Computed values

Formula & Symmetry & System & Functional & Result \\
\hline
Ba2Rh & Fm-3m & - & r2SCAN+rVV10 & density 6.08 g/cm³; energy above competing phases 24 meV/atom; cohesive energy 3.59 eV/atom; states at Fermi level 0.85 per eV per atom \\
YCuSe2 & P3m1 & neutral Se vacancy (V(Se)), Se-rich & r²SCAN & formation energy 3.5 eV \\
Heusler Ni2HfAl & Fm-3m & (111) face, non-spin-polarized & r²SCAN & surface energy 2.3 J/m2 \\
TlAcThN2 & I4mm & - & r²SCAN & largest atomic moment 0.23 μB; magnetisation 0.00 T; size of the spin polarisation at Fermi level 0.0 %; lead of parallel spins over the best other order -14 meV per magnetic atom \\
wurtzite-derived MgGeN2 & - & - & r²SCAN & volume 12 Å³/atom \\
BaPdTeO6 & P312 & - & HSE06 & calculated band gap 3.4 eV \\
CaIrP & Pnma & - & r²SCAN & density 8.54 g/cm³; energy above competing phases 199 meV/atom; cohesive energy 5.13 eV/atom; states at Fermi level 0.35 per eV per atom \\
cubic double perovskite Ba2BiSbO6 & - & - & HSE06 & calculated least direct gap 4.00 eV \\